We ran DFT (PBEsol) on Cd2Hg3Te5 (space group R3m) (-2% biaxial strain in the (0001) plane) and found that its cell volume per atom is 33.6 Å³ per atom.
When rhombohedral AsCdISr (space group R-3m) ((0001)-plane biaxial strain: -1%) is calculated with HSE06+D3(BJ) (remark: without LO-TO splitting), the highest phonon wavenumber at q = 0 (without LO–TO splitting) is 195 cm-1.
When tetragonal AgGaW (space group P4/nmm) is calculated with AM05 (remark: doubtful: it includes the strain energy of another functional's geometry), the heat of formation is 0.07 eV/atom.
When monoclinic I4KNaTl2 (space group P2/m) is calculated with r2SCAN meta-GGA, the calculated bandgap energy is 3.26 eV.